crystal; space group; case; method; result; experiment
RbCrS2O8; No. 147; -; r2SCAN+U; computed band gap 3.44 eV; -
GdAlO3 (gadolinium aluminate); No. 74; -; DFT-PBE; net spin moment 0.00 Bohr magnetons per atom; -
RuI2F4; No. 12; -; r2SCAN+rVV10; formation energy from the elements -1.35 eV per atom; -
Hf7Ca2O16; No. 148; -; DFT-r2SCAN; "ρ_calc 8.64 g/cm³; decomposition energy ΔE_d (compound minus competing phases) 3 meV per atom; E_coh per atom 7.51 eV per atom"; density 8.346 g/cm³ (powder)
ordered CsHg0.5Zn0.5F3; No. 225; -; DFT-HSE06; formation energy from the elements -2.36 eV per atom; -
Pt2CuAg5O8; No. 10; -; DFT-r2SCAN; "largest atomic magnetic moment 0.50 Bohr magnetons; spontaneous magnetization 0.02 T; magnitude of the spin polarization at the Fermi level 45 %; energy gain of the FM state over the most stable alternative spin configuration 18 meV per magnetic atom"; -
ZnLu2BaO5; No. 62; compare: mixture; RPBE; "RPBE equilibrium volume 14.10 A^3/atom; RPBE formation energy -2.640 eV per atom"; -
Ba2Mn3ZnP4; C222; -; DFT-r2SCAN; net spin moment 0.50 Bohr magnetons per atom; -